AlMeCl2 adsorbed on Si(111), with one H on each top Si atom, 0.87 intact molecules per nm²
functional: rev-vdW-DF2//r²SCAN+rVV10
remark: not checked against measurements; counts from the monomer, though the vapour can be largely dimers
adsorption energy E_ads (negative = exothermic): -0.53 eV

TaCl₅/Cu(100), clean surface, 0.99 intact molecules per nm²
functional: r²SCAN+rVV10
remark: this method missed its lab check
adsorption energy E_ads (negative = exothermic): -2.21 eV

MgCp2 adsorbed on bare TiN(111), ending in Ti, 1.08 intact molecules per nm²
functional: r²SCAN+rVV10
remark: this method missed its lab check; partly dissociated, with a bond stretched by over 18%; may include a change of the slab's magnetic state; the slab's magnetism is unchecked; the slab's magnetism is probably much exaggerated; at best metastable, as a reacted form is lower in r2SCAN+rVV10
adsorption energy E_ads (negative = exothermic): -3.82 eV

Mo(CO)₆/Ta(110), clean surface, 0.81 intact molecules per nm²
functional: vdW-DF2
remark: the same calculation in r2SCAN+rVV10 missed its lab check
adsorption energy E_ads (negative = exothermic): -5.17 eV

AlMe2(OiPr) adsorbed on Ge(100)-(2×1), with one Cl on each dimer atom, 0.78 intact molecules per nm²
functional: ωB97M-V//r²SCAN+rVV10
remark: not checked against measurements; counts from the monomer, though the vapour can be largely dimers; at best metastable, as a reacted form is lower in r2SCAN+rVV10
adsorption energy E_ads (negative = exothermic): -0.52 eV

CF2C(OH)CHC(CF3)OH adsorbed on Al/Cu-terminated η2-CuAl(001) (axes b < c < a)
functional: optB88-vdW//rev-vdW-DF2
remark: the same calculation in rev-vdW-DF2 missed its lab check
E_ads (negative if bound): -2.59 eV
E_f (vs. H₂O(g), CH₄(g), HF(g), H₂(g)): 7.35 eV

SiH₄ adsorbed on Si-terminated CoSi₂(111) precovered with 1.3 iPr-amd per nm², 1.49 nm² cell, iPr-amd: N,N'-diisopropylacetamidinate
functional: rev-vdW-DF2
remark: this method missed its lab check on clean surfaces
E_ads (negative if bound): -0.24 eV

(2,4-dimethylpentadienyl)(ethylcyclopentadienyl)ruthenium adsorbed on bare W(110), 0.88 intact molecules per nm²
functional: vdW-DF2
remark: the same calculation in r2SCAN+rVV10 missed its lab check; partly dissociated, with a bond stretched by over 18%
adsorption energy E_ads (negative = exothermic): -2.08 eV

HBr on the (101) surface of α-cristobalite SiO₂ carrying 4.9 Cl atoms per nm², 0.61 intact molecules per nm²
functional: HSE06-D3//r²SCAN+rVV10
remark: not checked against measurements
adsorption energy E_ads (negative = exothermic): -0.21 eV

Mo(C₆H₆)₂(ads) on O-precovered Mo(321) with an O areal density of 10.8 × 10^14 cm⁻², simulation cell of 1.67 nm² in the surface plane
functional: optB88-vdW//rev-vdW-DF2
remark: the same calculation in rev-vdW-DF2 missed its lab check on clean surfaces; includes a transfer of charge that depends on the cell, and is probably overstated; an adsorbed state may be short-lived; it may split as it lands
E_ads (negative if bound): -1.73 eV

CF₂ on GaN(0001) where there are three F to every four outermost Ga atoms, 0.95 intact molecules per nm²
functional: HSE06-D3//r²SCAN+rVV10
remark: not checked against measurements; the slab has an unscreened polarization field; a bond of the surface opens
adsorption energy E_ads (negative = exothermic): -1.88 eV

Zn(C2H5)2 adsorbed on Pt(111)
functional: optB88-vdW//rev-vdW-DF2
remark: the same calculation in rev-vdW-DF2 missed its lab check; some starts fell apart, so it may be short-lived
E_ads (negative if bound): -1.65 eV
E_form (ref. Zn(s), CH₄(g), H₂(g)): 2.06 eV

(CH3)2NNH2 adsorbed on Ir(111) precovered with 3.1 acac per nm², 1.61 nm² cell, acac: acetylacetonate
functional: r²SCAN+rVV10//rev-vdW-DF2
remark: the same calculation in rev-vdW-DF2 missed its lab check on clean surfaces; the layer has a lower arrangement that the search missed; the search may have missed a lower arrangement of the layer
E_ads (negative if bound): -0.52 eV

adsorbed CHCCCH on Al/Ru-terminated RuAl(110)
functional: RPBE//rev-vdW-DF2
remark: the same calculation in rev-vdW-DF2 missed its lab check
E_ads (negative if bound): -2.97 eV
formation energy w.r.t. CH₄(g) + H₂(g): 6.04 eV

SiH2(NHtBu)2 adsorbed on hydroxylated wurtzite ZnO(0001), with 5.6 bridging OH per nm², coverage 0.69 per nm², intact
functional: HSE06-D3//r²SCAN+rVV10
remark: not checked against measurements; the slab has an unscreened polarization field; a bond of the surface opens
adsorption energy E_ads (negative = exothermic): -2.34 eV

WF6 adsorbed on amorphous Si3N4 with 4.3 F and 4.3 NH per nm², coverage 0.86 per nm², intact
functional: rev-vdW-DF2//r²SCAN+rVV10
remark: not checked against measurements; one small patch, and a learned potential made the glass; the surface is metastable, as it has a lower form; at best metastable, as a reacted form is lower in r2SCAN+rVV10
adsorption energy E_ads (negative = exothermic): -0.25 eV

Al(C₂H₅)₂(acac)* on Al-terminated Ni₂Al₃(10-11), acac: acetylacetonate
functional: r²SCAN+rVV10//rev-vdW-DF2
remark: the same calculation in rev-vdW-DF2 missed its lab check
E_ads (negative if bound): -2.98 eV
E_f (vs. Al(s), CH₄(g), H₂O(g), H₂(g)): 4.16 eV

TaBr₅ adsorbed on the Al-terminated (110) face of Al₃Ta after preadsorption of 7.2 CH₃ species per nm², simulation cell of 1.4 nm² in the surface plane
functional: optB88-vdW//rev-vdW-DF2
remark: the same calculation in rev-vdW-DF2 missed its lab check on clean surfaces; an adsorbed state may be short-lived; the layer has a lower arrangement that the search missed
E_ads (negative if bound): -0.66 eV

AlH(CH3)2 adsorbed on Al/Co-terminated CoAl(110) precovered with 6.6 CH3 per nm², 0.91 nm² cell
functional: rev-vdW-DF2
remark: this method missed its lab check on clean surfaces; the layer rearranges into a higher form than its reference, and a lower one may exist
E_ads (negative if bound): -1.76 eV

NF₃/monolayer WS₂, freestanding, 0.72 intact molecules per nm²
functional: HSE06-D3//r²SCAN+rVV10
remark: not checked against measurements
adsorption energy E_ads (negative = exothermic): -0.17 eV

SiH3N(CH3)2 adsorbed on Si-terminated Mo3Si(110) precovered with 14.8 F per nm², 1.35 nm² cell
functional: optB88-vdW//rev-vdW-DF2
remark: the same calculation in rev-vdW-DF2 missed its lab check on clean surfaces; the surface itself rearranges; the layer rearranges into a lower form than its reference; an adsorbed state may be short-lived; it may split as it lands; may include a further rebuilding of the surface
E_ads (negative if bound): -0.75 eV

O3 adsorbed on fluorinated bixbyite In2O3(111), with 10.1 F per nm², coverage 0.56 per nm², intact
functional: HSE06-D3//r²SCAN+rVV10
remark: not checked against measurements; one of several forms of this termination
adsorption energy E_ads (negative = exothermic): -0.38 eV

RuCp2 adsorbed on chlorinated α-Al2O3(0001), with 5.1 terminal Cl and 5.1 bridging OH per nm², 0.73 intact molecules per nm²
functional: rev-vdW-DF2//r²SCAN+rVV10
remark: not checked against measurements
adsorption energy E_ads (negative = exothermic): -0.29 eV

SiH₃CH₃ on PtSi(011) (axes b < a < c), Si termination, precovered with 7.6 F per nm², simulation cell of 1.58 nm² in the surface plane
functional: optB88-vdW//rev-vdW-DF2
remark: the same calculation in rev-vdW-DF2 missed its lab check on clean surfaces; the surface itself rearranges; the layer rearranges into a lower form than its reference; it may split as it lands; the layer has a lower arrangement that the search missed; may include a further rebuilding of the surface
E_ads (negative if bound): -0.56 eV

adsorbed SiCl₄ on Si-terminated NbSi₂(10-12) carrying 6.5 pre-adsorbed Br per nm², simulation cell of 1.53 nm² in the surface plane
functional: RPBE//rev-vdW-DF2
remark: the same calculation in rev-vdW-DF2 missed its lab check on clean surfaces; the surface itself rearranges
E_ads (negative if bound): 0.20 eV
shift in adsorption energy vs. the clean surface (positive if weaker): -0.02 eV

RhF6 adsorbed on Rh(111) precovered with 7.9 CO per nm², 1.01 nm² cell
functional: RPBE//rev-vdW-DF2
remark: the same calculation in rev-vdW-DF2 missed its lab check on clean surfaces
E_ads (negative if bound): -1.48 eV
shift in adsorption energy vs. the clean surface (positive if weaker): 1.58 eV

W(CO)₆ adsorbate on a bare hexagonal La₂O₃(0001) slab, 0.83 intact molecules per nm²
functional: rev-vdW-DF2//r²SCAN+rVV10
remark: not checked against measurements
adsorption energy E_ads (negative = exothermic): -0.75 eV

AlClI₂ adsorbate on D0₂₃-type ZrAl₃(110), Al termination
functional: rev-vdW-DF2
remark: this method missed its lab check; some starts fell apart, so it may be short-lived
E_ads (negative if bound): -2.53 eV
E_f (vs. Al(s), HCl(g), HI(g), H₂(g)): -5.33 eV

PH₃ adsorbed on the clean InAs(110) surface, 0.64 intact molecules per nm²
functional: rev-vdW-DF2//r²SCAN+rVV10
remark: the same calculation in r2SCAN+rVV10 missed its lab check
adsorption energy E_ads (negative = exothermic): -0.56 eV

BCl3 adsorbed on bare GaSb(110), coverage 0.63 per nm², intact
functional: ωB97M-V//r²SCAN+rVV10
remark: the same calculation in r2SCAN+rVV10 missed its lab check
adsorption energy E_ads (negative = exothermic): -0.82 eV

Ru(EtCp)2/Pd(111) (clean surface), 0.95 intact molecules per nm²
functional: rev-vdW-DF2
remark: the same calculation in r2SCAN+rVV10 missed its lab check; partly dissociated, with a bond stretched by over 18%
adsorption energy E_ads (negative = exothermic): -1.47 eV

methyl alcohol adsorbed on an uncovered silver (111) surface, 0.87 intact molecules per nm²
functional: RPBE
remark: the same calculation in r2SCAN+rVV10 missed its lab check
adsorption energy E_ads (negative = exothermic): -0.03 eV